{"formula": "Pa-3 MgTe2(100) on Pnma SrIn2O4(001)", "xc": "r²SCAN+rVV10", "work of separation W_sep [J m⁻²]": 0.97, "shortest interfacial contact distance [Å]": 1.94, "interface dipole potential [eV]": 1.04}
{"formula": "Pmn21 Cu3PSe4(010) on P-3m1 HfSe2(0001)", "xc": "r²SCAN+rVV10", "work of separation W_sep [J m⁻²]": 0.28, "shortest interfacial contact distance [Å]": 2.67, "interface dipole potential [eV]": -0.23}